Calculated properties

orthorhombic FeSi2 (Cmce, #64), pair of Fe_Si and Si_Fe antisite defects, charge: 0; DFT (r2SCAN); total energy change on exchanging the positions of two nearby atoms 3.73 eV
orthorhombic ErPd2Si (Pnma, #62), pair of Pd_Si and Si_Pd antisite defects, charge: 0; DFT (r2SCAN); total energy change on exchanging the positions of two nearby atoms 1.74 eV
tetragonal CaCu4Al8 (I4/mmm, #139), pair of Al_Cu and Cu_Al antisite defects, charge: 0; DFT (r2SCAN); total energy change on exchanging the positions of two nearby atoms 0.47 eV
lithiowodginite (LiTa3O8), pair of Li_Ta and Ta_Li antisite defects, charge: 0; DFT (r2SCAN); total energy change on exchanging the positions of two nearby atoms 2.02 eV